Crystal; Space group; Case; Theory; Remark; Result
the reaction Rh(acac)2* + H* → Rh(acac)* + Hacac* on Rh(211); -; Hacac: acetylacetone (enol), acac: acetylacetonate; r2SCAN+rVV10//rev-vdW-DF2; "this method puts whole depositions too far uphill; the slab's lower magnetic state isn't used"; reaction energy (each species adsorbed separately) -0.07 eV
elementary step CH2CH* + * → CH2* + CH* on tetragonal MoSi2(112) with Si termination; -; -; harmonic transition-state theory on optB88-vdW//rev-vdW-DF2; "the same calculation in rev-vdW-DF2 missed its lab check on barriers; the surface itself rearranges"; "log10 of the forward rate constant in s⁻¹ (200 °C) 4.0; log10 of the forward rate constant in s⁻¹ (300 °C) 5.3; log10 of the forward rate constant in s⁻¹ (400 °C) 6.2; log10 of the backward rate constant in s⁻¹ (300 °C, per site at unit coverages) 3.6"
the gas-phase dissociative ionization e⁻ + GaH2Me → GaH2⁺ + CH3 + 2 e⁻; -; -; CCSD(T)//ωB97X-D3(BJ); not checked against measurements; thermochemical threshold energy at 0 K 10.24 eV
Rh_5 adsorbed on F-covered α-cristobalite SiO2(101) (4.9 F/nm²); -; adsorbed without reacting with the surface; r2SCAN+rVV10; "this method missed its lab check; rests on an intact structure that is metastable against reacting with the surface"; energy of the heaped or upright form less the flat-lying form -1.52 eV
amorphous phase of In-Ga-Zn-O with 5:1:6 cation stoichiometry; -; "Ga atom (neighbours O at 1.84, 1.88 and 1.89 Å; H at 1.64 Å; nearest metal Zn at 3.08 Å; 1.64 Å from the defect) at an O vacancy holding one H (charge +1; as H on metal; the missing O was bonded to 1 In, 1 Ga and 1 Zn; nearest metals Ga at 1.8 Å, Zn at 2.0 Å, In at 2.5 Å, Zn at 3.3 Å and In at 3.8 Å)"; LAK ΔSCF on r2SCAN geometries; "not checked against measurements; a learned potential made the glass; without the cell's charged background, about 0.2 eV higher per unit of positive charge"; core-level Ga 2p binding-energy shift (relative to its element's mean in the defect-free film) 0.51 eV
tetragonal Ba3Ir4Ge16; I4/mmm, No. 139; crystal structure from r2SCAN; DFT-r2SCAN; -; "product ρλ of resistivity and mean free path (constant mean free path, along a) 21.9 ×10⁻¹⁶ Ω m²; product ρλ of resistivity and mean free path (constant mean free path, along c) 31.3 ×10⁻¹⁶ Ω m²; product ρλ of resistivity and mean free path (constant mean free path, from the conductivity's mean over directions) 24.4 ×10⁻¹⁶ Ω m²"
fluorine interstitial (F_i) in amorphous In-Ga oxide with In:Ga = 1:5; -; fluoride site at q = -1, F–Ga bond lengths 1.86 and 2.16 Å, Fermi level at the CBM, referenced to ½F2; HISS; "a learned potential made the glass; not checked against measurements; one site in one model"; formation energy (charge -1) -3.78 eV
a-Si2N2O surface with 1.7 NH2 nm⁻², 3.4 OH nm⁻² and 3.4 NH nm⁻²; -; reaction O-H* + SiH3Me → O-SiH2Me* + H2 (SiH3Me = methylsilane), cell footprint 1.18 nm²; r2SCAN+rVV10; "not checked against measurements; its edge-sharing tetrahedra may be unusually reactive; one patch of a glass that a learned potential made; the gaseous product is hardly bound there; the slab has a lower form"; reaction energy (from the separated reactants to the adsorbed products) -1.07 eV
tetragonal NbP; I4_1md, No. 109; unsupported Ø 0.78 nm nanowire with [100] axial orientation, made, 10 atoms per unit cell, composition Nb5P5; DFT-r2SCAN; -; density of states at the Fermi level 0.455 states/(eV atom)
slab of hexagonal wurtzite Al0.75Sc0.25N(0001) in contact on both sides with the (0001) surface of short-circuited hafnium electrodes; -; monodomain film with 8 cation planes, chemically ordered with the minority cation in zigzag chains, lattice mismatch taken up by straining the hcp Hf; r2SCAN+rVV10; "not checked against measurements; an interface reacted"; "out-of-plane zero-field polarization of the structure in the film's middle (counted from the layered hexagonal structure) 120.2 μC/cm²; electric displacement field in the film's middle 122.3 μC/cm²; out-of-plane strain in the film's middle (relative to the bulk at the same in-plane lattice) 0.3 %"
bare RuAl(110); -; "surface Ru atom (bonded to 6 Al and 4 Ru, and to C of the adsorbate; 0.1 Å above the adsorbate-free surface's top heavy atom; one of 2 alike) beside intact adsorbed RuCp2, coverage 1.00 per nm²"; r2SCAN ΔSCF on r2SCAN+rVV10 geometries; "its lab check passed, but had no case like this; at best metastable, as a reacted form is lower"; "core-level Ru 3d5/2 binding-energy shift (relative to the substrate's own line) -0.02 eV; initial-state part of the Ru 3d5/2 shift (relative to the substrate's own line) 0.08 eV; final-state (screening) part of the Ru 3d5/2 shift (relative to the substrate's own line) -0.10 eV"
reaction C5H6N⁺(aq) ⇌ C5H5N(aq) + H⁺(aq); -; ligand, in any protonation state: pyridine; DLPNO-CCSD(T)/CBS//B3LYP-D4 plus ωB97M-V/SMD solvation with no outer waters and a literature proton hydration energy; "the same calculation in ωB97M-V/SMD missed its lab check; the method's mean absolute error on like measurements is 3.2 log units"; pKa at 25 °C 4.3
Ru(0001) with 1 ML of H in fcc sites; -; reacted RuO4 (turned into HO4Ru (with H from the slab, on Ru)), coverage 0.99 × 10¹⁴ cm⁻²; r2SCAN on r2SCAN+rVV10 geometries; other products may be lower; work function with the adsorbate 5.69 eV
O-site N dopant in amorphous InGaZnO (In/Ga/Zn = 3/1/1); -; O site with Ga–O = 2.00 Å and In–O = 2.19, 2.32, 2.34 Å before defect formation; HSE06 (relaxed in HSE06); "a learned potential made the glass; not checked against measurements, and a related check on crystals missed; one site in one model"; effective correlation energy U -0.23 eV
monoclinic InGaZnO4; P2/m, No. 10; P substituting for O (P_O), chemically ordered cations, lowest-energy relaxed structure in each charge state; DFT-r2SCAN; not checked against measurements; "relaxation volume (charge +1, Fermi level at the valence band top) 17.4 Å³; relaxation volume (charge +1, Fermi level at the conduction band bottom) 20.5 Å³; slope of the formation energy with tensile biaxial strain in the (001) plane (charge +1, Fermi level at the valence band top) 2 meV/%; slope of the formation energy with tensile strain under uniaxial stress along [100] (charge +1, Fermi level at the valence band top) -7 meV/%"
one Ar atom on free-standing monolayer h-BN with a divacancy; -; -; transition-state theory on HSE06-D3(BJ) on r2SCAN+rVV10 geometries; "not checked against measurements; bonds of the sheet break open; rough, by a factor of ten or more; no tunnelling"; "log10 of the rate of crossing the barrier through the sheet in s⁻¹ (per opening, from the gas at 1 bar, 25 °C) -40.8; log10 of the rate of crossing the barrier through the sheet in s⁻¹ (per opening, from the gas at 1 bar, 400 °C) -14.9"
formation of rearranged Co(O2CH)⁻ and neutral O2CH by DEA to gaseous Co(O2CH)2; -; -; B2GP-PLYP-D3(BJ)//ωB97X-D3(BJ); not checked against measurements; thermochemical threshold energy at 0 K 3.82 eV
a single Ru adatom on bare TiN(100); -; unreacted with the surface; RPBE; the same calculation in r2SCAN+rVV10 missed its lab check; binding energy against the free atom (positive if bound) 3.14 eV
bixbyite In2O3; -; Si-O pair (Si_In–O_i), charge 0, spin 1/2, on the In site with 6 O at a mean 2.19 Å, about C1 symmetry, nucleus: O with 1 Si at 1.62 Å and 1 In at 2.47 Å, part of the defect, 2.09 Å from the atom with the most spin; r2SCAN on HSE06 geometries; this charge is never the stable one; net spin on the atom (in its Voronoi cell) 0.291 electrons
Si; -; substitutional Cr (Cr_Si), charge -1, spin 3/2, about C3v symmetry, nucleus: Si with 4 Si at 2.36 Å, 5.95 Å from the atom with the most spin, mean of 6 alike; DFT-HSE06; -; "net spin on the atom (in its Voronoi cell) -0.015 electrons; net s spin on the atom (in its PAW sphere) -0.001 electrons; net p spin on the atom (in its PAW sphere) -0.006 electrons; net d spin on the atom (in its PAW sphere) -0.001 electrons"
amorphous Si3N4 with 4.3 NH2 and 4.3 NH per nm²; -; "reaction Ru(chd)(CO)3 → RuC9H8O3(NH2)* (in which the surface's Si-N bond parts, with what it took from the surface in brackets; Ru(chd)(CO)3 = tricarbonyl(1,3-cyclohexadiene)ruthenium), 1.16 nm² cell, gas at 10 Pa"; transition-state theory on r2SCAN+rVV10; "this method missed its lab check on sticking probabilities; its edge-sharing tetrahedra may be unusually reactive; one patch of a glass that a learned potential made; the slab has a lower form; with estimated vibrations"; "log10 of the prefactor of the reaction from the adsorbed state in s⁻¹ (250 °C) 11.0; log10 of the rate constant of the reaction from the adsorbed state in s⁻¹ (250 °C) -5.7"
gas-phase dissociation TaF4(OiPr) → TaF4 + OiPr; -; -; PBE0-D3(BJ)//ωB97X-D3(BJ); not checked against measurements; bond dissociation energy at 0 K 4.60 eV
CHNH on the (111) surface of copper; -; -; rev-vdW-DF2; -; "shortest bond from adsorbate C to surface Cu 1.95 Å; shortest bond from adsorbate N to surface Cu 1.98 Å; C-H bond length within the adsorbate 1.10 Å; C-N bond length within the adsorbate 1.31 Å; N-H bond length within the adsorbate 1.03 Å"
ZnO; -; Al-N pair (Al_Zn–N_O), charge 0, Cs symmetry, local vibrational mode: the 8th highest of 9, in a phonon gap; DFT-r2SCAN; -; angle of the motion from the c axis (for the defect's Al) 85 degrees
atomic I adsorbed on Al-terminated θ-CuAl2(001) precovered with 10.9 F per nm²; -; 1.46 nm² of surface per periodic cell; optB88-vdW//rev-vdW-DF2; "the same calculation in rev-vdW-DF2 missed its lab check on clean surfaces; the surface itself rearranges; the layer has a lower arrangement that the search missed; the search may have missed a lower arrangement of the layer; may include a further rebuilding of the surface"; "adsorption energy (negative if bound) -3.11 eV; change in adsorption energy from the clean surface (positive if weaker) -0.28 eV"
Wulff shape of antipolar orthorhombic (Pbca) HfO2; -; long axis a, with water at a chemical potential of -1.0 eV from a free molecule's energy at 0 K, built from the faces (001), (010), (011), (100), (201), (210), (211); r2SCAN+rVV10; not checked against measurements; "area share of the (211) faces 63 %; area share of the (100) faces 14 %; area share of the (001) faces 8 %; area share of the (010) faces 12 %; area share of the (011) faces 4 %; area share of the (201) faces 0.0 %"
NbF5 + SiCl4 → NbClF4 + SiCl3F (gas-phase ligand exchange); -; -; transition-state theory with Eckart tunneling on ωB97M-V//ωB97X-D3(BJ); not checked against measurements; "log10 of the rate constant in cm³ molecule⁻¹ s⁻¹ (100 °C, high-pressure limit) -23.0; log10 of the rate constant in cm³ molecule⁻¹ s⁻¹ (200 °C, high-pressure limit) -21.2; log10 of the rate constant in cm³ molecule⁻¹ s⁻¹ (300 °C, high-pressure limit) -20.0; log10 of the rate constant in cm³ molecule⁻¹ s⁻¹ (400 °C, high-pressure limit) -19.1"
bare Cu(111) versus amorphous SiO2 with 4.1 OH per nm²; -; initial uptake of (cyclopentadienyl)trimethoxohafnium with no inhibitor, precursor at 10 Pa; transition-state theory on r2SCAN+rVV10 (no better than guessing on published processes); "this method missed its lab check on sticking probabilities; first steps on ideal surfaces, not a film's selectivity; one patch of a glass that a learned potential made; the limits are for a further step that takes 1 s or no time; the slab has a lower form; this approach missed its lab check on selectivity"; "lower limit of log10 of the uptake rate on Cu(111) over that on SiO2 (150 °C) -1.7; lower limit of log10 of the uptake rate on Cu(111) over that on SiO2 (250 °C) -5.2; lower limit of log10 of the uptake rate on Cu(111) over that on SiO2 (350 °C) -6.0; upper limit of log10 of the uptake rate on Cu(111) over that on SiO2 (150 °C) -0.2; upper limit of log10 of the uptake rate on Cu(111) over that on SiO2 (250 °C) -1.3; upper limit of log10 of the uptake rate on Cu(111) over that on SiO2 (350 °C) -1.8"
amorphous phase of In-Ga-Zn-O with 1:2:1 cation stoichiometry; -; "Ga atom (bonded to 5 O; 3.79 Å from the defect) at an O vacancy (charge 0; the missing O was bonded to 3 Ga; nearest metals Ga at 1.6 Å, Ga at 1.6 Å, Ga at 2.4 Å, Ga at 3.2 Å and Zn at 3.4 Å)"; DFT-r2SCAN; "such values missed their lab check; a learned potential made the glass"; "quadrupole coupling C_Q of ⁷¹Ga 10.1 MHz; field-gradient asymmetry η 0.13"
4H-SiC; -; B-vacancy pair (B_Si–V_C), 4H polytype, charge +1, on the C site with 4 Si at 1.88 to 1.90 Å and the Si site with 4 C at 1.89 to 1.90 Å, atom: C with 1 B at 1.64 Å and 3 Si at 1.91 to 1.92 Å, 1.6 Å from the defect; DFT-r2SCAN; the vacancy's electrons may be shared out unevenly; "Bader charge of C (ground state) -2.61 e; change in the Bader charge of C (from the perfect crystal) 0.12 e"
amorphous phase of In-Ga-Zn-O with 1:1:2 cation stoichiometry; -; "O atom (bonded to 1 In, 1 Ga and 2 Zn; to 1 Ga and 2 Zn without the defect; 3.09 Å from the defect) at an O vacancy holding one H (charge +1; as H on metal; the missing O was bonded to 1 In and 2 Zn; nearest metals Zn at 1.8 Å, In at 2.0 Å, Zn at 2.8 Å, Zn at 2.9 Å and Zn at 3.0 Å)"; DFT-r2SCAN; "not checked against measurements; a learned potential made the glass; without the cell's charged background, about 0.2 eV higher per unit of positive charge; with the core hole its sign may differ"; "initial-state O 1s binding-energy shift (relative to its element's mean in the defect-free film) 0.30 eV; initial-state O 1s binding-energy shift (relative to the same atom without the defect) 0.33 eV"
reaction SiN(C(CH3)(NCH3))(CH3)* → Me-amd* + Si* on Si-terminated CoSi2(111); -; Me-amd: N,N'-dimethylacetamidinate; harmonic transition-state theory on r2SCAN+rVV10//rev-vdW-DF2; the same calculation in rev-vdW-DF2 missed its lab check on barriers; "log10 of the forward rate constant in s⁻¹ (200 °C) -7.7; log10 of the forward rate constant in s⁻¹ (300 °C) -3.8; log10 of the forward rate constant in s⁻¹ (400 °C) -1.2; log10 of the backward rate constant in s⁻¹ (300 °C, per site at unit coverages) 0.5"